Ru(0001), with a full layer of H in fcc hollows versus amorphous SiO2 with 4.1 OH per nm², initial uptake of (cyclopentadienyl)tris(dimethylamido)hafnium with no inhibitor, precursor at 10 Pa by transition-state theory on r2SCAN+rVV10 (no better than guessing on published processes) (remark: this method missed its lab check on sticking probabilities; first steps on ideal surfaces, not a film's selectivity; one patch of a glass that a learned potential made; the slab has a lower form; this approach missed its lab check on selectivity; uptake on H-covered Ru is rough) => log10 of the uptake rate on H-covered Ru over that on SiO2 (150 °C) -8.1, log10 of the uptake rate on H-covered Ru over that on SiO2 (250 °C) -7.7, log10 of the uptake rate on H-covered Ru over that on SiO2 (350 °C) -7.4